Calculated properties

PBE+D3 run on Sb2Se2Te, isolated sheet, parallel bilayer, Se-on-Se stacking (remark: doubtful) finished: ionization potential = 4.4 eV
rev-vdW-DF2 run on tungsten disulfide (WS2), isolated sheet, bilayer, one layer rotated by 180°, S directly above W finished: ionization potential = 5.6 eV
HSE run on Y2Te2Se, isolated sheet, bilayer, one layer rotated by 180°, Te directly above Te finished: ionization potential = 6.2 eV
r2SCAN+D4 run on BiSbTe3, isolated sheet, bilayer, parallel stacking, Te above subsurface Te (remark: doubtful) finished: ionization potential = 4.8 eV
optB88-vdW run on SnS2, sheet, two layers, parallel, S over a deeper S finished: ionization potential = 6.9 eV
PBE+D3(BJ) run on PtSe2, sheet, two layers, parallel, Se over a deeper Se finished: ionization potential = 4.8 eV
PBE+D2 run on molybdenum diselenide (MoSe2), isolated sheet, bilayer, one layer rotated by 180°, Se directly above Se finished: ionization potential = 5.3 eV
PBE+D3(BJ) run on WSeTe, isolated sheet, parallel-stacked bilayer with Te in the hollow position (remark: doubtful) finished: ionization potential = 5.3 eV
HSE run on WSTe, isolated sheet, 180°-twisted bilayer with S in the hollow position (remark: doubtful) finished: ionization potential = 3.4 eV
HSE run on ZrS2, sheet, two layers, turned 180°, S over S finished: ionization potential = 7.0 eV
HSE06@PBE run on InGaTe2, sheet, two layers, turned 180°, Te over Te (remark: doubtful) finished: ionization potential = 5.4 eV
PBEsol+D3(BJ) run on calcium chloride (CaCl2), isolated sheet, bilayer, parallel stacking, Cl above subsurface Cl finished: ionization potential = 8.0 eV
LDA run on ZrSSe, sheet, two layers, turned 180°, S over Zr (remark: doubtful) finished: ionization potential = 6.0 eV
PBE+D3 run on SbGaSe2S, isolated sheet, bilayer, one layer rotated by 180°, Se directly above Sb (remark: doubtful) finished: ionization potential = 5.3 eV
r2SCAN+rVV10 run on Sc2SeTe2, isolated sheet (remark: doubtful) finished: ionization potential = 5.6 eV
HSE run on ScBiSe2Te, isolated sheet (remark: doubtful) finished: ionization potential = 5.2 eV
PBE+D3(BJ) run on PtSSe, sheet, two layers, parallel, Se over Pt (remark: doubtful) finished: ionization potential = 6.1 eV
PBE+D3(BJ) run on InS, sheet, two layers, parallel, S over S finished: ionization potential = 6.2 eV
HSEsol run on bismuth telluride (Bi2Te3), isolated sheet, parallel bilayer, Te-on-Te stacking finished: ionization potential = 5.5 eV
vdW-DF2 run on CoBr2, sheet finished: ionization potential = 6.4 eV
MS2 run on BiSbSe3, isolated sheet, parallel bilayer, Se-on-Sb stacking (remark: doubtful) finished: ionization potential = 5.5 eV
GGA-PBEsol run on Sb2SeTe2, isolated sheet, 2L, θ = 180°, Se aligned over a subsurface Te atom (remark: doubtful) finished: ionization potential = 4.5 eV
PBE+D3(BJ) run on indium monotelluride (InTe), isolated sheet, 180°-twisted bilayer with Te in the hollow position finished: ionization potential = 5.0 eV
HSEsol run on InGaSeTe, isolated sheet (remark: doubtful) finished: ionization potential = 6.4 eV